Computed values

Formula; Case; Method; Remark; Quadrupole coupling eQVzz/h of ¹⁷O [MHz]; Net spin on the atom (in its Voronoi cell) [electrons]
monoclinic zirconium oxide; Au substitutional on Zr (AuZr), charge 0, spin 1/2, about C1 symmetry, nucleus: O with 3 Zr at 2.08 to 2.18 Å, 2.71 Å from the atom with the most spin; r²SCAN on HSE06 geometries; this charge is never the stable one; 0.94; 0.025